Computed values

Cr₂GeRh₅ (Pbam) by DFT-r2SCAN -> mean Bader charge (Cr) 1.01 e, mean Bader charge (Rh) -0.47 e, mean Bader charge (Ge) 0.32 e
F₈H₂K₂Ti (P2₁/c) by DFT-r2SCAN -> mean Bader charge (K) 0.92 e, mean Bader charge (Ti) 2.54 e, mean Bader charge (H) 0.75 e, mean Bader charge (F) -0.73 e
LaIr2GaSi (I4mm) by DFT-r2SCAN -> mean Bader charge (La) 1.62 e, mean Bader charge (Ir) -1.33 e, mean Bader charge (Ga) 0.20 e, mean Bader charge (Si) 0.84 e
Al₂NbZn (P4/mmm) by DFT-r2SCAN -> mean Bader charge (Nb) -0.17 e, mean Bader charge (Zn) -0.72 e, mean Bader charge (Al) 0.44 e
CsSSe₂Ti (P1̄) by r²SCAN+rVV10 -> mean Bader charge (Cs) 0.82 e, mean Bader charge (Ti) 1.75 e, mean Bader charge (Se) -0.77 e, mean Bader charge (S) -1.02 e
Co₂Ga₅La (Immm) by DFT-r2SCAN -> mean Bader charge (La) 1.51 e, mean Bader charge (Co) -0.66 e, mean Bader charge (Ga) -0.04 e
MnRhSe₃Tl (Cmcm) by DFT-r2SCAN -> mean Bader charge (Tl) 0.57 e, mean Bader charge (Mn) 1.06 e, mean Bader charge (Rh) 0.30 e, mean Bader charge (Se) -0.64 e
AgBC₄N₄ (silver tetracyanoborate) (P4̄3m) by DFT-r2SCAN -> mean Bader charge (Ag) 0.77 e, mean Bader charge (B) 2.14 e, mean Bader charge (C) 0.60 e, mean Bader charge (N) -1.32 e
CoPdScZn (F4̄3m) by DFT-r2SCAN -> mean Bader charge (Sc) 1.55 e, mean Bader charge (Co) -0.45 e, mean Bader charge (Pd) -1.14 e, mean Bader charge (Zn) 0.03 e
AgCa₂Sn₃ (Cm) by DFT-r2SCAN -> mean Bader charge (Ca) 1.37 e, mean Bader charge (Ag) -0.66 e, mean Bader charge (Sn) -0.69 e
Bi₃LaNi₄O₁₂ (P1) by r²SCAN+U -> mean Bader charge (La) 2.17 e, mean Bader charge (Bi) 2.29 e, mean Bader charge (Ni) 1.32 e, mean Bader charge (O) -1.19 e
Ag₂K₂O₆Te (C2/m) by DFT-r2SCAN -> mean Bader charge (K) 0.86 e, mean Bader charge (Ag) 0.93 e, mean Bader charge (Te) 3.34 e, mean Bader charge (O) -1.15 e
Ca6In5Bi (Cmmm) by DFT-r2SCAN -> mean Bader charge (Ca) 1.32 e, mean Bader charge (In) -1.25 e, mean Bader charge (Bi) -1.65 e
Y3Ni2In4 (P-6) by DFT-r2SCAN -> mean Bader charge (Y) 1.57 e, mean Bader charge (Ni) -1.18 e, mean Bader charge (In) -0.58 e
Fe₄RuTa (F4̄3m) by DFT-r2SCAN -> mean Bader charge (Ta) 1.19 e, mean Bader charge (Fe) -0.14 e, mean Bader charge (Ru) -0.63 e
As₂NiPtSc₂ (Pm) by DFT-r2SCAN -> mean Bader charge (Sc) 1.61 e, mean Bader charge (Ni) -0.57 e, mean Bader charge (Pt) -1.21 e, mean Bader charge (As) -0.72 e